| Crystal | Case | Functional | Remark | Result |
|---|---|---|---|---|
| TiN(001)/m-ZrO2(010)/TiN(001) stack with 5.5 extra O atoms per nm² | F on O's site (2.0 Å into the monoclinic ZrO2(010) from the electrode's outer plane; nearest its centre are F at 0.0 Å, Ti at 2.1 Å and Zr at 2.1 Å) in a stack | PBEsol on r2SCAN geometries | atoms' shifts narrowly missed their lab check; one small model of the interface | initial-state N 1s binding-energy shift caused by the defect (one atom 2.7 Å from the defect's centre) -0.01 eV; initial-state O 1s binding-energy shift caused by the defect (mean over 2 atoms 2.8 Å from the defect's centre) 0.06 eV; initial-state N 1s binding-energy shift caused by the defect (one atom 2.8 Å from the defect's centre) 0.05 eV; initial-state Ti 2p binding-energy shift caused by the defect (one atom 2.9 Å from the defect's centre) -0.02 eV; initial-state O 1s binding-energy shift caused by the defect (one atom 3.0 Å from the defect's centre) 0.04 eV; initial-state O 1s binding-energy shift caused by the defect (one atom 3.4 Å from the defect's centre) 0.01 eV |
| Si2N2O/Si(001) | N vacancy (charge -1; 3.2 Å into the amorphous Si2N2O from the interface; nearest its centre are Si at 1.0 Å, Si at 1.6 Å and Si at 2.0 Å) in a stack | PBEsol on HSE06 geometries | atoms' shifts narrowly missed their lab check; one small model of the interface | initial-state N 1s binding-energy shift caused by the defect (one atom 2.6 Å from the defect's centre) -0.29 eV; initial-state N 1s binding-energy shift caused by the defect (one atom 2.8 Å from the defect's centre) -0.19 eV; initial-state O 1s binding-energy shift caused by the defect (one atom 2.8 Å from the defect's centre) -0.23 eV; initial-state Si 2p binding-energy shift caused by the defect (one atom 3.0 Å from the defect's centre) -0.44 eV; initial-state N 1s binding-energy shift caused by the defect (one atom 3.0 Å from the defect's centre) 0.08 eV; initial-state Si 2p binding-energy shift caused by the defect (one atom 3.2 Å from the defect's centre) -0.05 eV |
| GaN with Si3N4 films on its polar faces | N dangling bond (backed by two Si and one Ga) (charge 0; spin moment 1 μB; 1.3 Å into the amorphous Si3N4 from the interface at the Ga face (0001) of GaN; nearest its centre are N at 0.0 Å, Si at 1.7 Å and Si at 1.8 Å) in a stack | PBEsol on HSE06 geometries | atoms' shifts narrowly missed their lab check; one small model of the interface; the carrier is trapped on other atoms nearby | initial-state N 1s binding-energy shift caused by the defect (one atom 2.9 Å from the defect's centre) -0.22 eV; initial-state N 1s binding-energy shift caused by the defect (one atom 3.0 Å from the defect's centre, the lower in value of 2 sorts there) -0.22 eV; initial-state N 1s binding-energy shift caused by the defect (one atom 3.0 Å from the defect's centre, the higher in value of 2 sorts there) -0.14 eV; initial-state N 1s binding-energy shift caused by the defect (one atom 3.1 Å from the defect's centre, the lower in value of 2 sorts there) -0.40 eV; initial-state N 1s binding-energy shift caused by the defect (one atom 3.1 Å from the defect's centre, the higher in value of 2 sorts there) -0.20 eV; initial-state Ga 2p binding-energy shift caused by the defect (one atom 3.1 Å from the defect's centre) 0.12 eV |
| nitrided SiO2/4H-SiC (polar faces) | interstitial H (charge +1; at the interface at the C face (000-1) of 4H-SiC; nearest its centre are H at 0.0 Å, N at 1.0 Å and O at 2.0 Å) in a stack | PBEsol on HSE06 geometries | atoms' shifts narrowly missed their lab check; one small model of the interface | initial-state N 1s binding-energy shift caused by the defect (one atom 1.0 Å from the defect's centre) 2.20 eV; initial-state O 1s binding-energy shift caused by the defect (one atom 2.0 Å from the defect's centre) 0.84 eV; initial-state O 1s binding-energy shift caused by the defect (one atom 2.3 Å from the defect's centre) 0.68 eV; initial-state Si 2p binding-energy shift caused by the defect (one atom 2.3 Å from the defect's centre) 0.74 eV; initial-state Si 2p binding-energy shift caused by the defect (one atom 2.4 Å from the defect's centre, the lower in value of 2 sorts there) 0.67 eV; initial-state Si 2p binding-energy shift caused by the defect (one atom 2.4 Å from the defect's centre, the higher in value of 2 sorts there) 0.78 eV |